First-principles data

compound & space group & method & interband ε2 (0.5 eV) & interband ε2 (0.75 eV) & interband ε2 (1 eV) & interband ε2 (1.25 eV) & interband ε2 (1.5 eV) & interband ε2 (2 eV) \\
\hline
cobalt boride Co$_{23}$B$_6$ & Fm-3m & r²SCAN & 105 & 71 & 62 & 44 & 31 & 23 \\
Y$_3$SiS$_2$ & P-3m1 & r²SCAN & 6.9 & 10 & 9.2 & 7.7 & 7.8 & 9.1 \\